Calculated properties

Task: estimate the DFT (r2SCAN) result for a (021)-oriented ordered PbHf0.75Ti0.25O3 surface in Pm, #6.
Answer: γ_surf 1.01 J/m²

Q: What does DFT (r2SCAN) give for a (010)-oriented MnFe2Sn3 surface in Cmmm, #65?
A: The γ_surf is 1.03 J/m².

Task: estimate the DFT (r2SCAN) result for a (131)-oriented Ti4BN2 surface in Cmcm, #63.
Answer: γ_surf 2.41 J/m²

Q: What does r2SCAN+rVV10 give for a (110)-oriented Sn3WO6 surface in C2/c, #15 (remark: perhaps lowered by a distortion)?
A: The γ_surf is 0.39 J/m².